Calculated properties

r2SCANh gives LiZnAsO4 [I-4, No. 82] a calculated band gap E_g of 4.75 eV.